{"compound": "Be2CdZn3Se6", "space_group": "P3m1", "method": "PET-OMat-S (machine-learned potential)", "shear modulus (VRH average) [GPa]": 28.27, "VRH Young's modulus [GPa]": 72.92, "elastic modulus C11 [GPa]": 91.99, "elastic modulus C12 [GPa]": 40.34, "elastic modulus C13 [GPa]": 32.81, "elastic modulus C33 [GPa]": 127.5}
{"compound": "Fe7Al2", "space_group": "P-3m1", "method": "EAM (force field)", "elastic modulus C44 [GPa]": 65.79, "ν (Hill average)": 0.290, "longitudinal sound velocity v_l (polycrystalline) [km s⁻¹]": 6.162, "polycrystalline shear wave velocity [km s⁻¹]": 3.353, "θ_D from elastic constants [K]": 480.7}
{"compound": "SeO3", "space_group": "Pnna", "method": "TASK", "computed minimum vertical band gap [eV]": 1.986}
{"compound": "MnPtNi2", "space_group": "I-4m2", "method": "DFT-HSE06", "DOS within ~0.4 eV of E_F [states/eV per atom]": 0.337, "spin polarisation near the Fermi level [%]": -33.62, "maximum spin magnetic moment on a single atom [μB]": 4.265}